Simulation summary

Within r2SCAN, GaMn [No. 141] is found to have a states at the Fermi level per eV per atom of its element (Mn 3d) of 0.37, a states at the Fermi level per eV per atom of its element (Ga 4s) of 0.025 and a states at the Fermi level per eV per atom of its element (Ga 4p) of 0.16.
Within r2SCAN, Y2PtGa [P21/m] is found to have a states at the Fermi level per eV per atom of its element (Y 4d) of 0.67, a states at the Fermi level per eV per atom of its element (Pt 5d) of 0.20, a states at the Fermi level per eV per atom of its element (Ga 4s) of 0.028 and a states at the Fermi level per eV per atom of its element (Ga 4p) of 0.94.
Within r2SCAN, In5La2Mg [No. 139] is found to have a states at the Fermi level per eV per atom of its element (La 5d) of 0.77, a states at the Fermi level per eV per atom of its element (La 4f) of 0.10, a states at the Fermi level per eV per atom of its element (In 5s) of 0.068 and a states at the Fermi level per eV per atom of its element (In 5p) of 0.30.
Within r2SCAN, Ge2Ni5 [No. 15] is found to have a states at the Fermi level per eV per atom of its element (Ni 3d) of 0.72, a states at the Fermi level per eV per atom of its element (Ge 4s) of 0.065 and a states at the Fermi level per eV per atom of its element (Ge 4p) of 0.26.
CoCuOS [No. 11] was studied in r2SCAN, where its states at the Fermi level per eV per atom of its element (Cu 3d) equals 0.33, its states at the Fermi level per eV per atom of its element (Co 3d) equals 0.39, its states at the Fermi level per eV per atom of its element (O 2p) equals 0.33 and its states at the Fermi level per eV per atom of its element (S 3p) equals 0.11.
V5Mn4Ir [P4/mmm] was studied in r2SCAN, where its states at the Fermi level per eV per atom of its element (V 3d) equals 0.61, its states at the Fermi level per eV per atom of its element (Mn 3d) equals 0.33 and its states at the Fermi level per eV per atom of its element (Ir 5d) equals 0.53.
Within r2SCAN, B4MgTa [No. 71] is found to have a states at the Fermi level per eV per atom of its element (Ta 5d) of 0.55 and a states at the Fermi level per eV per atom of its element (B 2p) of 0.099.
NbNiRh [No. 38] was studied in r2SCAN, where its states at the Fermi level per eV per atom of its element (Nb 4d) equals 0.71, its states at the Fermi level per eV per atom of its element (Ni 3d) equals 0.34 and its states at the Fermi level per eV per atom of its element (Rh 4d) equals 0.31.
CoMnNiSb [No. 216] was studied in r2SCAN, where its states at the Fermi level per eV per atom of its element (Mn 3d) equals 0.30, its states at the Fermi level per eV per atom of its element (Co 3d) equals 0.68, its states at the Fermi level per eV per atom of its element (Ni 3d) equals 0.74, its states at the Fermi level per eV per atom of its element (Sb 5s) equals 0.062 and its states at the Fermi level per eV per atom of its element (Sb 5p) equals 0.25.
Within r2SCAN, Ba8Pd5Pt [No. 82] is found to have a states at the Fermi level per eV per atom of its element (Ba 5d) of 0.49, a states at the Fermi level per eV per atom of its element (Pd 4d) of 0.046 and a states at the Fermi level per eV per atom of its element (Pt 5d) of 0.053.
Within r2SCAN, AlSc4Zn3 [No. 166] is found to have a states at the Fermi level per eV per atom of its element (Sc 3d) of 1.14, a states at the Fermi level per eV per atom of its element (Zn 3d) of 0.022 and a states at the Fermi level per eV per atom of its element (Al 3p) of 0.20.
AsNi7P2 [No. 139] was studied in r2SCAN, where its states at the Fermi level per eV per atom of its element (Ni 3d) equals 0.78, its states at the Fermi level per eV per atom of its element (As 4s) equals 0.11, its states at the Fermi level per eV per atom of its element (As 4p) equals 0.38 and its states at the Fermi level per eV per atom of its element (P 3p) equals 0.39.
Within r2SCAN, MgIn2 [Cmcm] is found to have a states at the Fermi level per eV per atom of its element (In 5s) of 0.12 and a states at the Fermi level per eV per atom of its element (In 5p) of 0.39.
Ba2BiPd6Te [No. 12] was studied in r²SCAN+rVV10, where its states at the Fermi level per eV per atom of its element (Ba 5d) equals 0.28, its states at the Fermi level per eV per atom of its element (Pd 4d) equals 0.26, its states at the Fermi level per eV per atom of its element (Bi 6s) equals 0.039, its states at the Fermi level per eV per atom of its element (Bi 6p) equals 0.54, its states at the Fermi level per eV per atom of its element (Te 5s) equals 0.045 and its states at the Fermi level per eV per atom of its element (Te 5p) equals 0.25.
Within r2SCAN, CrSi2-type HfSn2 is found to have a states at the Fermi level per eV per atom of its element (Hf 5d) of 0.71, a states at the Fermi level per eV per atom of its element (Sn 5s) of 0.027 and a states at the Fermi level per eV per atom of its element (Sn 5p) of 0.17.
Within r2SCAN, CoRu2Ta3 [No. 65] is found to have a states at the Fermi level per eV per atom of its element (Ta 5d) of 0.77, a states at the Fermi level per eV per atom of its element (Co 3d) of 0.30 and a states at the Fermi level per eV per atom of its element (Ru 4d) of 0.71.